{"formula": "AgCuZnSnTe4", "sg": "I-4, no. 82", "case": "F on the Te site (FTe)", "xc": "HSE06", "(+/-) defect level above the top of the valence band [eV]": 0.27, "(+/-) defect level below the bottom of the conduction band [eV]": 0.17}
{"formula": "ordered Cd0.25Zn0.75Se", "sg": "P-43m, no. 215", "case": "Cd vacancy defect (VCd)", "xc": "HSE06", "remark": "further charges may be stable", "(2+/0) defect level above the top of the valence band [eV]": 0.40}
{"formula": "zinc-blende GaSb", "sg": "F-43m", "case": "Be on Ga's site next to a vacancy of Ga", "xc": "r2SCAN", "remark": "Be_Ga–v_Ga can rearrange into a lower defect", "(2-/3-) defect level above the top of the valence band [eV]": 0.30}
{"formula": "GaAlSb2", "sg": "R3m", "case": "Sb on Ga's site", "xc": "DD-RSH-CAM", "remark": "further charges may be stable", "(2+/+) defect level above the top of the valence band [eV]": 0.53, "(2+/+) defect level below the bottom of the conduction band [eV]": 0.63, "(+/0) defect level above the top of the valence band [eV]": 0.82, "(+/0) defect level below the bottom of the conduction band [eV]": 0.34}
{"formula": "amorphous Ta28.57O71.43", "case": "Ag at an interstitial site (Ag_i), average over sites", "xc": "r2SCAN", "remark": "the same calculation in HSE06 failed its lab check; a learned potential made the glass", "(3+/2+) defect level above the top of the valence band [eV]": 0.11, "(2+/+) defect level above the top of the valence band [eV]": 0.49, "(+/0) defect level above the top of the valence band [eV]": 3.69, "(0/-) defect level above the top of the valence band [eV]": 3.54, "(3+/+) defect level above the top of the valence band [eV]": 0.30, "(+/-) defect level above the top of the valence band [eV]": 3.61}
{"formula": "half-Heusler ScPdSb", "case": "O on the Sb site (OSb)", "xc": "HSE06", "remark": "further charges may be stable", "(0/-) defect level above the top of the valence band [eV]": 0.02, "(0/-) defect level below the bottom of the conduction band [eV]": 0.45}
{"formula": "Cu2BeSiTe4", "sg": "I-42m, no. 121", "case": "P on the Si site (PSi)", "xc": "HSE06", "(+/0) defect level above the top of the valence band [eV]": 0.09, "(+/0) defect level below the bottom of the conduction band [eV]": 0.72, "(0/-) defect level above the top of the valence band [eV]": 0.47, "(0/-) defect level below the bottom of the conduction band [eV]": 0.35}
{"formula": "MgB9N", "sg": "R-3m, no. 166", "case": "C on the N site (CN)", "xc": "HSE06", "(+/0) defect level above the top of the valence band [eV]": 0.18, "(+/0) defect level below the bottom of the conduction band [eV]": 2.19, "(0/-) defect level above the top of the valence band [eV]": 1.49, "(0/-) defect level below the bottom of the conduction band [eV]": 0.88}
{"formula": "amorphous Sc40O60", "case": "Cu at an interstitial site (Cu_i), average over sites", "xc": "HSE06", "remark": "this method failed its lab check; a learned potential made the glass", "(3+/+) defect level above the top of the valence band [eV]": 1.61, "(3+/+) defect level below the bottom of the conduction band [eV]": 3.87}
{"formula": "strontium hexafluorozirconate", "sg": "Cmme, no. 67", "case": "native Sr interstitial (Sr_i)", "xc": "DD-RSH-CAM", "remark": "further charges may be stable", "(+/0) defect level above the top of the valence band [eV]": 10.37, "(+/0) defect level below the bottom of the conduction band [eV]": 2.21}
{"formula": "B1 lead telluride", "case": "Te-on-Pb antisite defect (TePb)", "xc": "HSE06", "remark": "further charges may be stable", "(2+/+) defect level above the top of the valence band [eV]": 0.55, "(2+/+) defect level below the bottom of the conduction band [eV]": 0.60, "(+/2-) defect level above the top of the valence band [eV]": 0.64, "(+/2-) defect level below the bottom of the conduction band [eV]": 0.51}
{"formula": "ordered Mg0.25Cd0.75Te", "sg": "Amm2, no. 38", "case": "native Cd interstitial (Cd_i)", "xc": "r²SCAN+rVV10 with HSE06 band edges", "remark": "further charges may be stable", "(2+/0) defect level above the top of the valence band [eV]": 1.48, "(2+/0) defect level below the bottom of the conduction band [eV]": 0.43}
{"formula": "Cu2TiTe3", "sg": "C2/m, no. 12", "case": "Cu-on-Ti antisite defect (CuTi)", "xc": "HSE06", "remark": "further charges may be stable", "(2-/3-) defect level above the top of the valence band [eV]": 0.38, "(2-/3-) defect level below the bottom of the conduction band [eV]": 0.02}
{"formula": "monoclinic zirconia", "sg": "P2_1/c, no. 14", "case": "N–Sr complex (NO–SrZr)", "xc": "r2SCAN", "(3+/2+) defect level above the top of the valence band [eV]": 0.60, "(-/3-) defect level above the top of the valence band [eV]": 1.80}
{"formula": "RbNa2BO3", "sg": "Pmmn, no. 59", "case": "native B interstitial (B_i)", "xc": "HSE06", "remark": "further charges may be stable", "(3+/+) defect level above the top of the valence band [eV]": 1.82, "(3+/+) defect level below the bottom of the conduction band [eV]": 3.03, "(+/0) defect level above the top of the valence band [eV]": 2.89, "(+/0) defect level below the bottom of the conduction band [eV]": 1.96}
{"formula": "Ba4Bi2O", "sg": "I4mm, no. 107", "case": "Gd on the Ba site (GdBa), at (0, 0.5, 0.16) on the 4b Wyckoff position", "xc": "r²SCAN+rVV10 with HSE06 band edges", "remark": "further charges may be stable; 4f levels left out", "(+/0) defect level above the top of the valence band [eV]": 1.06, "(+/0) defect level below the bottom of the conduction band [eV]": 0.01}